Simulation summary

formula & space group & theory & result \\
\hline
C12H9NO4 & P-1 & r2SCAN+rVV10 & field gradient Vzz (N) -7.13 ×10²¹ V/m²; field gradient's asymmetry (N) 0.23; quadrupole coupling size (N) 3.52 MHz; highest NQR line (N) 2.84 MHz \\
BaCd$_{2}$Sb$_{2}$ & P-3m1, No. 164 & r2SCAN+rVV10 & distance to the next valence band 0.00 eV \\
Rb$_{2}$BiSbO$_{4}$ & C2, No. 5 & DFT-r2SCAN & volume 21.2 Å³ per atom \\
ordered Hg$_{0.8}$Cd$_{0.2}$F$_{2}$ & I4/m, No. 87 & r2SCAN shifted to the HSE06 gap+SOC & onset of direct absorption at 1 per μm 3.77 eV; calculated onset above band gap 0.92 eV; onset of direct absorption at 10 per μm 4.80 eV; direct absorption at 589 nm 0.00 per μm; efficiency of an ideal solar cell 0.5 μm thick by direct absorption 1.2 % \\
tribarium tungstate & P-1, No. 2 & DFT-r2SCAN & elastic constant (C24) -5.7 GPa; elastic constant (C25) -7.6 GPa; elastic constant (C26) 12.5 GPa; elastic constant (C34) -3.7 GPa; elastic constant (C35) 5.1 GPa; elastic constant (C36) 10.4 GPa \\
K$_{6}$O$_{2}$BrCl & Cmmm, No. 65 & r2SCAN+rVV10 & electron density of states mass 0.41 m_e; effective density of conduction states at 300 K 6.6e+18 per cm³; distance to the next conduction band 1.61 eV; hole mass 2.0 m_e; hole density of states mass 4.1 m_e; effective density of valence states at 300 K 2.1e+20 per cm³ \\
La$_{2}$RhTe & R-3m, No. 166 & r2SCAN+rVV10 & electrons per atom (filled shells, La 5d) 2.0; band centre from the Fermi level (filled shells, La 5d) -2.49 eV; electrons per atom (filled shells, La 4f) 0.2; band centre from the Fermi level (filled shells, La 4f) -2.09 eV; electrons per atom (filled shells, Rh 4d) 8.4; band centre from the Fermi level (filled shells, Rh 4d) -2.40 eV \\
CaSbO$_{3}$ & R3, No. 146 & DFT-HSE06 & calculated least direct gap 3.55 eV; calculated band gap with spin-orbit coupling 3.42 eV; calculated least direct gap with spin-orbit coupling 3.51 eV \\
Ba$_{3}$Zn$_{8}$ & Immm, No. 71 & DFT-r2SCAN & wavelength (dip in reflectance) 410 nm; reflectance (dip in reflectance) 42 % \\
In4SnTe3 & I4/mcm & r2SCAN+rVV10 & colour CIELAB (L*) 85; colour CIELAB (a*) 1; colour CIELAB (b*) 1; colour CIELAB (C*) 1 \\
ordered HgTe$_{0.8}$S$_{0.2}$ & R3m, No. 160 & r2SCAN+rVV10 & electrons per atom (filled shells, Hg 5d) 10; band centre from the Fermi level (filled shells, Hg 5d) -7.11 eV; electrons per atom (filled shells, Te 5s) 1.9; band centre from the Fermi level (filled shells, Te 5s) -11.42 eV; electrons per atom (filled shells, Te 5p) 4.8; band centre from the Fermi level (filled shells, Te 5p) -2.57 eV \\
YSc$_{2}$Cu$_{4}$Si$_{4}$ & Immm, No. 71 & DFT-r2SCAN & absorption of a small sphere in water (400 to 700 nm) 12 μm²/μm³; absorption of a small sphere in water (700 to 1350 nm) 5.0 μm²/μm³ \\
ScMnCoB$_{2}$ & I-4m2, No. 119 & DFT-r2SCAN & formation energy -0.53 eV per atom \\
ScRhSi$_{2}$ & Pnma, No. 62 & DFT-r2SCAN & elastic constant (C44) 98.6 GPa; elastic constant (C55) 88.8 GPa; elastic constant (C66) 73.7 GPa \\
Zr$_{3}$Ni$_{2}$RuGa$_{3}$ & P-62m, No. 189 & DFT-r2SCAN & elastic constant (C11) 268 GPa; elastic constant (C12) 115 GPa; elastic constant (C13) 111 GPa; elastic constant (C33) 218 GPa; elastic constant (C44) 83.7 GPa \\
Cu$_{3}$Zn & P6$_{3}$/mmc, No. 194 & DFT-r2SCAN & interband ε2 (3 eV) 5.9; interband ε2 (5 eV) 6.5 \\